compound  case  method  remark  result
[Ru(C₄H₃O₆)(OH)(H₂O)₂] in water  octahedral, triplet, ligand bound by 1 alcohol O and 2 carboxyl O, protonated at alcohol O; ligand, in any protonation state: L-tartrate  ωB97M-V/SMD//B3LYP-D4 with no outer waters  -  IAO net charge q(Ru) 1.63 e; IAO charge on the L-tartrate ligand -1.66 e; IAO charge per coordinated H2O (avg.) 0.21 e; hydroxide ligand IAO charge -0.38 e; highest IAO charge on any H atom 0.451 e; unpaired spin population on the Ru atom 1.57
SiH₃CH₃ on Ru/Si-terminated RuSi(110) (CsCl type) with 7.2 Cl/nm² precoverage  0.97 nm² cell  optB88-vdW//rev-vdW-DF2  the same calculation in rev-vdW-DF2 missed its lab check on clean surfaces; the layer rearranges into a higher form than its reference, and a lower one may exist; it may split as it lands  shift in adsorption energy vs. the clean surface (positive if weaker) 0.58 eV
bare, unpassivated NiSi(010) (space group No. 62, Pnma setting, b shortest)  O atom (bonded to C and Si, and to Ni of the surface) of intact adsorbed Si(OEt)4, coverage 0.44 per nm²  r²SCAN+rVV10  the thin slab distorts; the surface is metastable, as it has a lower form  r(O-C) 1.46 Å; r(O-Si) 1.62 Å; interatomic distance of the O-Ni bond (adsorbate to substrate) 2.21 Å; vertical distance above the highest heavy atom of the adsorbate-free surface 2.2 Å
amorphous Ta60Al15N25  melt-quenched  PBEsol  a learned potential made the glass  density (ρ) 13.2 g/cm^3